Simulation summary

VSSe, two-dimensional crystal; PW91 (remark: doubtful); net magnetization 0.22 μB per atom
FeB (I41/amd), (110) surface, 5.1 Å film; DFT-PBEsol; net magnetization 0.75 μB per atom